Simulation summary

We ran DFT (r2SCAN) on triclinic Ag₂CuMgCl₆ [P1] and found that its distance to the next valence band of its spin is 0.01 eV.